Simulation summary

amorphous SiO2 with 4.1 Si-CH3 per nm², surface Si atom (bonded to 3 O, and to F of the adsorbate; 1.3 Å below the adsorbate-free surface's top heavy atom) beside reacted ClF3 (split into ClF (with no bond to the surface), CH3F (with CH3 from the slab, with no bond to the surface) and F (on Si)), coverage 0.69 per nm²
functional: HSE06 ΔSCF on r2SCAN+rVV10 geometries
remark: its lab check passed, but had no case like this; one small patch, and a learned potential made the glass; other products may be lower
Si 2p3/2 XPS peak position on a binding-energy scale zeroed at the adsorbate-free surface's vacuum level and calibrated with one measured line: 108.68 eV
binding energy offset of the silicon 2p3/2 photoemission peak from the substrate's own peak: 0.57 eV